We ran r2SCAN+rVV10 + harmonic transition-state theory on rescaled r2SCAN geometries and vibrations on interstitial C diffusion in hafnium diboride (HfB2) (P6/mmm, #191) (along the fastest diffusion direction, in the (001) plane) (remark: not checked against measurements; most of the impurity would be trapped at vacancies, so a measured diffusivity would be lower) and found that its log10 of the diffusion coefficient in m²/s at 100 °C is -24.0, its log10 of the diffusion coefficient in m²/s at 400 °C is -16.1, its log10 of the diffusion coefficient in m²/s at 800 °C is -12.4, its effective activation energy of diffusivity, −kB d(ln D)/d(1/T), at 400 °C is 1.31 eV and its common logarithm of the diffusion frequency factor D₀ in m²/s at 400 °C is -6.3.
When a single O atom inserted into amorphous Ti60Ni40 (averaged over the simulated samples, no tunneling contribution) is calculated with PBEsol + harmonic transition-state theory on rescaled r2SCAN geometries and vibrations (remark: not checked against measurements; for H in metallic glasses such barriers are mostly above the measured ones; a learned potential made the glass; may be off by several orders of magnitude), the log10 of the diffusion coefficient in m²/s at 25 °C is -43.9, the log10 of the diffusion coefficient in m²/s at 100 °C is -36.4 and the log10 of the diffusion coefficient in m²/s at 400 °C is -23.1.
We ran RPBE + harmonic transition-state theory on rescaled r2SCAN geometries and vibrations on interstitial P diffusion in niobium disilicide (NbSi2) (P6222, #180) (phosphorus substitutes for and ejects a lattice silicon atom during migration, along [001], where diffusion is fastest) (remark: not checked against measurements; one saddle of the network is mostly a move of host atoms, with an assumed prefactor; most of the impurity would be trapped at vacancies, so a measured diffusivity would be lower) and found that its log10 of the diffusion coefficient in m²/s at 100 °C is -15.2, its log10 of the diffusion coefficient in m²/s at 400 °C is -11.3, its log10 of the diffusion coefficient in m²/s at 800 °C is -9.5, its effective activation energy of diffusivity, −kB d(ln D)/d(1/T), at 400 °C is 0.64 eV and its common logarithm of the diffusion frequency factor D₀ in m²/s at 400 °C is -6.5.
When interstitial C diffusion in pentatitanium trisilicide (Ti5Si3) (P63/mcm, #193) (along the slowest direction, in the (001) plane) is calculated with r2SCAN+rVV10 + harmonic transition-state theory on rescaled r2SCAN geometries and vibrations (remark: not checked against measurements; a lower path may have been missed), the log10 of the diffusion coefficient in m²/s at 100 °C is -58.3, the log10 of the diffusion coefficient in m²/s at 400 °C is -34.7, the log10 of the diffusion coefficient in m²/s at 800 °C is -23.8, the effective activation energy of diffusivity, −kB d(ln D)/d(1/T), at 400 °C is 3.91 eV and the common logarithm of the diffusion frequency factor D₀ in m²/s at 400 °C is -5.4.
When interstitial N diffusion in trimolybdenum silicide (Mo3Si) (Pm-3n, #223) is calculated with RPBE + harmonic transition-state theory on rescaled r2SCAN geometries and vibrations (remark: not checked against measurements), the log10 of the diffusion coefficient in m²/s at 100 °C is -15.4, the log10 of the diffusion coefficient in m²/s at 400 °C is -11.6, the log10 of the diffusion coefficient in m²/s at 800 °C is -9.8, the effective activation energy of diffusivity, −kB d(ln D)/d(1/T), at 400 °C is 0.64 eV and the common logarithm of the diffusion frequency factor D₀ in m²/s at 400 °C is -6.8.
We ran RPBE + harmonic transition-state theory on rescaled r2SCAN geometries and vibrations on a single Cl atom inserted into amorphous Ta4N5 (averaged over the simulated samples, no tunneling contribution) (remark: not checked against measurements; a most stable site has a host atom moved to another place, and a lower one may have been missed; an unconverged hop may be higher; leaves out a cell with no converged saddle; for H in metallic glasses such barriers are mostly above the measured ones; a learned potential made the glass; may be off by several orders of magnitude) and found that its log10 of the diffusion coefficient in m²/s at 25 °C is -69.9, its log10 of the diffusion coefficient in m²/s at 100 °C is -57.2 and its log10 of the diffusion coefficient in m²/s at 400 °C is -34.8.
We ran RPBE + harmonic transition-state theory on rescaled r2SCAN geometries and vibrations on interstitial He diffusion in tantalum(IV) carbide (TaC) (Fm-3m, #225) (remark: not checked against measurements; the barrier differs much at the rougher settings that chose the path; most of the impurity would be trapped at vacancies, so a measured diffusivity would be lower) and found that its log10 of the diffusion coefficient in m²/s at 100 °C is -14.9, its log10 of the diffusion coefficient in m²/s at 400 °C is -11.0, its log10 of the diffusion coefficient in m²/s at 800 °C is -9.1, its effective activation energy of diffusivity, −kB d(ln D)/d(1/T), at 400 °C is 0.65 eV and its common logarithm of the diffusion frequency factor D₀ in m²/s at 400 °C is -6.1.
When interstitial Ar diffusion in rhodium aluminide (RhAl) (Pm-3m, #221) is calculated with r2SCAN + harmonic transition-state theory (remark: not checked against measurements; the small cell strains the interstitial, raising its energy; the small cell strains the saddle, raising its energy; a lower path may have been missed; most of the impurity would be trapped at vacancies, so a measured diffusivity would be lower), the log10 of the diffusion coefficient in m²/s at 100 °C is -10.3, the log10 of the diffusion coefficient in m²/s at 400 °C is -8.9, the log10 of the diffusion coefficient in m²/s at 800 °C is -8.2, the effective activation energy of diffusivity, −kB d(ln D)/d(1/T), at 400 °C is 0.24 eV and the common logarithm of the diffusion frequency factor D₀ in m²/s at 400 °C is -7.0.
When B migration by the interstitial mechanism in Ta2AlC (P63/mmc) (at rest B takes a site of C and pushes that atom out, in the fastest direction, within the (001) plane) is calculated with PBEsol + harmonic transition-state theory on rescaled r2SCAN geometries and vibrations (remark: not checked against measurements; the lowest interstitial has a host atom off its site, which may take a high barrier to reach; in the undisturbed crystal it would dissolve less, bind to vacancies more strongly and perhaps move faster; most of the impurity would be trapped at vacancies, so a measured diffusivity would be lower; reaching this path from the most stable site may cost more), the log10 of the diffusion coefficient in m²/s at 100 °C is -21.2, the log10 of the diffusion coefficient in m²/s at 400 °C is -14.7, the log10 of the diffusion coefficient in m²/s at 800 °C is -11.7, the effective activation energy of diffusivity, −kB d(ln D)/d(1/T), at 400 °C is 1.08 eV and the common logarithm of the diffusion frequency factor D₀ in m²/s at 400 °C is -6.7.
We ran r2SCAN + harmonic transition-state theory on a single Ar atom inserted into amorphous Ta2N (averaged over the simulated samples, no tunneling contribution) (remark: not checked against measurements; the glass itself settled at a site, which makes this unsure; the chain of hops may not join up in DFT; mostly host atoms move at a saddle, so the prefactor is poor; a most stable site has a host atom moved to another place, and a lower one may have been missed; leaves out a cell with no converged saddle; for H in metallic glasses such barriers are mostly above the measured ones; a learned potential made the glass; may be off by several orders of magnitude) and found that its log10 of the diffusion coefficient in m²/s at 25 °C is -98.5, its log10 of the diffusion coefficient in m²/s at 100 °C is -80.1 and its log10 of the diffusion coefficient in m²/s at 400 °C is -47.5.
When interstitial Br diffusion in titanium disilicide (TiSi2) (Cmcm, #63) (kick-out configuration with Br in place of Si at the energy minimum, transport along the fastest axis [001]) is calculated with PBEsol + harmonic transition-state theory on rescaled r2SCAN geometries and vibrations (remark: not checked against measurements; the lowest interstitial has a host atom off its site, which may take a high barrier to reach; the small cell strains the saddle, raising its energy; the barrier for three-dimensional diffusion is at rougher settings; one hop wasn't confirmed by a DFT saddle, so a barrier may be higher; a lower path may have been missed; most of the impurity would be trapped at vacancies, so a measured diffusivity would be lower; reaching this path from the most stable site may cost more), the log10 of the diffusion coefficient in m²/s at 100 °C is -25.8, the log10 of the diffusion coefficient in m²/s at 400 °C is -17.2, the log10 of the diffusion coefficient in m²/s at 800 °C is -13.2, the effective activation energy of diffusivity, −kB d(ln D)/d(1/T), at 400 °C is 1.43 eV and the common logarithm of the diffusion frequency factor D₀ in m²/s at 400 °C is -6.5.
We ran RPBE + harmonic transition-state theory on rescaled r2SCAN geometries and vibrations on interstitial F diffusion in molybdenum mononitride (MoN) (Pnma, #62) (fastest direction: [010]) (remark: not checked against measurements; the small cell strains the saddle, raising its energy; most of the impurity would be trapped at vacancies, so a measured diffusivity would be lower) and found that its log10 of the diffusion coefficient in m²/s at 100 °C is -29.0, its log10 of the diffusion coefficient in m²/s at 400 °C is -19.0, its log10 of the diffusion coefficient in m²/s at 800 °C is -14.3, its effective activation energy of diffusivity, −kB d(ln D)/d(1/T), at 400 °C is 1.67 eV and its common logarithm of the diffusion frequency factor D₀ in m²/s at 400 °C is -6.5.
We ran r2SCAN + harmonic transition-state theory on interstitial P diffusion in titanium trialuminide (TiAl3) (I4/mmm, #139) (via kick-out of Al by P, along the slowest diffusion direction, in the (001) plane) (remark: not checked against measurements; most of the impurity would be trapped at vacancies, so a measured diffusivity would be lower) and found that its log10 of the diffusion coefficient in m²/s at 100 °C is -26.1, its log10 of the diffusion coefficient in m²/s at 400 °C is -16.9, its log10 of the diffusion coefficient in m²/s at 800 °C is -12.7, its effective activation energy of diffusivity, −kB d(ln D)/d(1/T), at 400 °C is 1.52 eV and its common logarithm of the diffusion frequency factor D₀ in m²/s at 400 °C is -5.6.
We ran r2SCAN + harmonic transition-state theory on interstitial Cl diffusion in dititanium nitride (Ti2N) (P42/mnm, #136) (kick-out configuration with Cl in place of N at the energy minimum, transport along the fastest axis [001]) (remark: not checked against measurements; the lowest interstitial has a host atom off its site, which may take a high barrier to reach; in the undisturbed crystal it would dissolve less, bind to vacancies more strongly and perhaps move faster; one saddle of the network is mostly a move of host atoms, with an assumed prefactor; reaching this path from the most stable site may cost more) and found that its log10 of the diffusion coefficient in m²/s at 100 °C is -10.9, its log10 of the diffusion coefficient in m²/s at 400 °C is -9.3, its log10 of the diffusion coefficient in m²/s at 800 °C is -8.6, its effective activation energy of diffusivity, −kB d(ln D)/d(1/T), at 400 °C is 0.26 eV and its common logarithm of the diffusion frequency factor D₀ in m²/s at 400 °C is -7.3.
When interstitial Cl diffusion in hafnium metal (Hf) (P63/mmc, #194) (along the fastest diffusion direction, in the (001) plane) is calculated with r2SCAN + harmonic transition-state theory (remark: not checked against measurements), the log10 of the diffusion coefficient in m²/s at 100 °C is -34.0, the log10 of the diffusion coefficient in m²/s at 400 °C is -21.5, the log10 of the diffusion coefficient in m²/s at 800 °C is -15.6, the effective activation energy of diffusivity, −kB d(ln D)/d(1/T), at 400 °C is 2.09 eV and the common logarithm of the diffusion frequency factor D₀ in m²/s at 400 °C is -5.8.
When interstitial C diffusion in titanium diboride (TiB2) (P6/mmm, #191) (slowest direction, parallel to [001]) is calculated with PBEsol + harmonic transition-state theory on rescaled r2SCAN geometries and vibrations (remark: not checked against measurements; one hop wasn't confirmed by a DFT saddle, so a barrier may be higher; most of the impurity would be trapped at vacancies, so a measured diffusivity would be lower; reaching this path from the most stable site may cost more), the log10 of the diffusion coefficient in m²/s at 100 °C is -17.5, the log10 of the diffusion coefficient in m²/s at 400 °C is -12.4, the log10 of the diffusion coefficient in m²/s at 800 °C is -10.1, the effective activation energy of diffusivity, −kB d(ln D)/d(1/T), at 400 °C is 0.85 eV and the common logarithm of the diffusion frequency factor D₀ in m²/s at 400 °C is -6.0.
When interstitial F diffusion in tungsten monocarbide (WC) (P-6m2, #187) (fluorine substitutes for and ejects a lattice carbon atom during migration, along [001], where diffusion is fastest) is calculated with r2SCAN+rVV10 + harmonic transition-state theory on rescaled r2SCAN geometries and vibrations (remark: not checked against measurements; a lower path may have been missed; most of the impurity would be trapped at vacancies, so a measured diffusivity would be lower), the log10 of the diffusion coefficient in m²/s at 100 °C is -54.7, the log10 of the diffusion coefficient in m²/s at 400 °C is -32.7, the log10 of the diffusion coefficient in m²/s at 800 °C is -22.5, the effective activation energy of diffusivity, −kB d(ln D)/d(1/T), at 400 °C is 3.65 eV and the common logarithm of the diffusion frequency factor D₀ in m²/s at 400 °C is -5.4.
When interstitial P diffusion in iridium monosilicide (IrSi) (Pnma, #62) (kick-out configuration with P in place of Si at the energy minimum, transport along the fastest axis [010]) is calculated with r2SCAN + harmonic transition-state theory (remark: not checked against measurements; the lowest interstitial has a host atom off its site, which may take a high barrier to reach; in the undisturbed crystal it would dissolve less, bind to vacancies more strongly and perhaps move faster; one saddle of the network is mostly a move of host atoms, with an assumed prefactor; one hop wasn't confirmed by a DFT saddle, so a barrier may be higher; most of the impurity would be trapped at vacancies, so a measured diffusivity would be lower), the log10 of the diffusion coefficient in m²/s at 100 °C is -24.6, the log10 of the diffusion coefficient in m²/s at 400 °C is -16.8, the log10 of the diffusion coefficient in m²/s at 800 °C is -13.2, the effective activation energy of diffusivity, −kB d(ln D)/d(1/T), at 400 °C is 1.28 eV and the common logarithm of the diffusion frequency factor D₀ in m²/s at 400 °C is -7.2.
When interstitial He diffusion in dipalladium silicide (Pd2Si) (P-62m, #189) (along the fastest diffusion direction, in the (001) plane) is calculated with RPBE + harmonic transition-state theory on rescaled r2SCAN geometries and vibrations (remark: not checked against measurements), the log10 of the diffusion coefficient in m²/s at 100 °C is -29.7, the log10 of the diffusion coefficient in m²/s at 400 °C is -19.2, the log10 of the diffusion coefficient in m²/s at 800 °C is -14.4, the effective activation energy of diffusivity, −kB d(ln D)/d(1/T), at 400 °C is 1.73 eV and the common logarithm of the diffusion frequency factor D₀ in m²/s at 400 °C is -6.3.
We ran r2SCAN+rVV10 + harmonic transition-state theory on rescaled r2SCAN geometries and vibrations on interstitial Br diffusion in trinickel aluminide (Ni3Al) (Pm-3m, #221) (pathway passes through substitutional Br on the Ni site, with the Ni atom kicked out) (remark: not checked against measurements; run without spin, though r2SCAN would give the crystal moments; the small cell strains the interstitial, raising its energy; the small cell strains the saddle, raising its energy; most of the impurity would be trapped at vacancies, so a measured diffusivity would be lower) and found that its log10 of the diffusion coefficient in m²/s at 100 °C is -17.2, its log10 of the diffusion coefficient in m²/s at 400 °C is -12.5, its log10 of the diffusion coefficient in m²/s at 800 °C is -10.3, its effective activation energy of diffusivity, −kB d(ln D)/d(1/T), at 400 °C is 0.78 eV and its common logarithm of the diffusion frequency factor D₀ in m²/s at 400 °C is -6.6.
When a single B atom inserted into amorphous Ru50Ta50 (averaged over the simulated samples, no tunneling contribution) is calculated with RPBE + harmonic transition-state theory on rescaled r2SCAN geometries and vibrations (remark: not checked against measurements; one hop may have a higher saddle; an unconverged hop may be higher; a learned potential made the glass; may be off by several orders of magnitude), the log10 of the diffusion coefficient in m²/s at 25 °C is -37.7, the log10 of the diffusion coefficient in m²/s at 100 °C is -31.5 and the log10 of the diffusion coefficient in m²/s at 400 °C is -20.4.
We ran r2SCAN+rVV10 + harmonic transition-state theory on rescaled r2SCAN geometries and vibrations on interstitial H diffusion in moly disilicide (MoSi2) (I4/mmm, #139) (tunnelling ignored, direction of most rapid transport, along the (001) planes) (remark: not checked against measurements) and found that its log10 of the diffusion coefficient in m²/s at 100 °C is -11.4, its log10 of the diffusion coefficient in m²/s at 400 °C is -9.0, its log10 of the diffusion coefficient in m²/s at 800 °C is -7.9, its effective activation energy of diffusivity, −kB d(ln D)/d(1/T), at 400 °C is 0.39 eV and its common logarithm of the diffusion frequency factor D₀ in m²/s at 400 °C is -6.0.
We ran r2SCAN + harmonic transition-state theory on a single C atom inserted into amorphous TiSi (averaged over the simulated samples, no tunneling contribution) (remark: not checked against measurements; a site's energy may be too low, if the glass itself settled; a most stable site has a host atom moved to another place, and a lower one may have been missed; for H in metallic glasses such barriers are mostly above the measured ones; a learned potential made the glass; may be off by several orders of magnitude) and found that its log10 of the diffusion coefficient in m²/s at 25 °C is -45.3.
When interstitial B diffusion in Ti2AlN (P63/mmc, #194) (along the fastest diffusion direction, in the (001) plane) is calculated with r2SCAN + harmonic transition-state theory (remark: not checked against measurements), the log10 of the diffusion coefficient in m²/s at 100 °C is -22.1, the log10 of the diffusion coefficient in m²/s at 400 °C is -15.2, the log10 of the diffusion coefficient in m²/s at 800 °C is -12.0, the effective activation energy of diffusivity, −kB d(ln D)/d(1/T), at 400 °C is 1.15 eV and the common logarithm of the diffusion frequency factor D₀ in m²/s at 400 °C is -6.6.